rubidium erbium bismuth sulfide (Rb3ErBi2S6) (C2/m, No. 12); r2SCAN+rVV10; n(S 3p) per atom summed over filled states 4.9; barycentre of the filled part of the S 3p band referenced to the valence band edge E_v -1.72 eV
cesium rubidium lead fluoride (Cs2RbPbF6) (R-3m, No. 166); r²SCAN; n(Pb 6p) per atom summed over filled states 0.7; barycentre of the filled part of the Pb 6p band referenced to the valence band edge E_v -4.14 eV; n(F 2p) per atom summed over filled states 5.7; barycentre of the filled part of the F 2p band referenced to the valence band edge E_v -3.05 eV
Co3NiGa4 intermetallic (P4/mmm, No. 123); r²SCAN; n(Co 3d) per atom summed over filled states 8.0; centre of gravity of the occupied Co 3d states with respect to the Fermi energy -1.94 eV; n(Ni 3d) per atom summed over filled states 8.9; centre of gravity of the occupied Ni 3d states with respect to the Fermi energy -2.32 eV; n(Ga 4s) per atom summed over filled states 1.0; centre of gravity of the occupied Ga 4s states with respect to the Fermi energy -7.90 eV
Ba7Sc6Al2O19 (P63/mmc); r²SCAN; n(Ba 5p) per atom summed over filled states 5.9; barycentre of the filled part of the Ba 5p band referenced to the valence band edge E_v -10.94 eV; n(Sc 3d) per atom summed over filled states 1.3; barycentre of the filled part of the Sc 3d band referenced to the valence band edge E_v -2.21 eV; n(Al 3p) per atom summed over filled states 0.8; barycentre of the filled part of the Al 3p band referenced to the valence band edge E_v -3.04 eV
C17H15NO4 (P-1, No. 2); r2SCAN+rVV10; n(N 2p) per atom summed over filled states 3.3; barycentre of the filled part of the N 2p band referenced to the valence band edge E_v -6.63 eV
GaGeSe3 (P-31m, No. 162); r2SCAN+rVV10; n(Ga 4s) per atom summed over filled states 1.1; barycentre of the filled part of the Ga 4s band referenced to the valence band edge E_v -6.45 eV; n(Ga 4p) per atom summed over filled states 1.7; n(Ge 4s) per atom summed over filled states 1.3; barycentre of the filled part of the Ge 4s band referenced to the valence band edge E_v -9.21 eV; n(Ge 4p) per atom summed over filled states 2.4
gold niobium telluride (AuNb4Te8) (R-3m, No. 166); r2SCAN+rVV10; n(Te 5p) per atom summed over filled states 4.2; centre of gravity of the occupied Te 5p states with respect to the Fermi energy -3.28 eV
K3TeI7 (Cm, No. 8); r2SCAN+rVV10; n(K 3p) per atom summed over filled states 6.0; barycentre of the filled part of the K 3p band referenced to the valence band edge E_v -13.07 eV; n(Te 5s) per atom summed over filled states 2.0; barycentre of the filled part of the Te 5s band referenced to the valence band edge E_v -11.43 eV; n(Te 5p) per atom summed over filled states 3.3; n(I 5p) per atom summed over filled states 5.4
GdBiCu2O2S2 (P4mm, No. 99); r²SCAN; n(Bi 6p) per atom summed over filled states 1.4; barycentre of the filled part of the Bi 6p band referenced to the valence band edge E_v -5.13 eV; n(Cu 3d) per atom summed over filled states 9.8; barycentre of the filled part of the Cu 3d band referenced to the valence band edge E_v -2.00 eV; n(O 2p) per atom summed over filled states 4.9; barycentre of the filled part of the O 2p band referenced to the valence band edge E_v -4.23 eV
ScHf2Ni4Si4 (Immm); r²SCAN; n(Si 3p) per atom summed over filled states 3.1; centre of gravity of the occupied Si 3p states with respect to the Fermi energy -3.75 eV
rubidium potassium silver iodide (RbKAgI3) (P2_1/m, No. 11); r2SCAN+rVV10; n(Rb 4p) per atom summed over filled states 6.0; barycentre of the filled part of the Rb 4p band referenced to the valence band edge E_v -9.86 eV; n(K 3p) per atom summed over filled states 6.0; barycentre of the filled part of the K 3p band referenced to the valence band edge E_v -12.48 eV; n(Ag 4d) per atom summed over filled states 9.9; barycentre of the filled part of the Ag 4d band referenced to the valence band edge E_v -2.81 eV
La2Pd6SiB (R-3m, No. 166); r²SCAN; n(La 5d) per atom summed over filled states 1.9; centre of gravity of the occupied La 5d states with respect to the Fermi energy -2.91 eV; n(La 4f) per atom summed over filled states 0.2; centre of gravity of the occupied La 4f states with respect to the Fermi energy -2.60 eV; n(Pd 4d) per atom summed over filled states 9.2; centre of gravity of the occupied Pd 4d states with respect to the Fermi energy -3.52 eV